Simulation summary

## interstitial O in a-InGaZnO4 at a reduced density of 4.75 g/cm³, site forming a peroxide in charge state 0, one O bonded to Ga (1.91 Å) and Zn (2.03 Å), the other to Ga (1.89 Å) and Zn (2.20 Å), Fermi level at the CBM, relative to ½O2
HSE06 results
remark: a learned potential made the glass; not checked against measurements, and a related check on crystals missed; one site in one model
formation energy at charge 0: 1.03 eV
formation energy at charge -2: -0.96 eV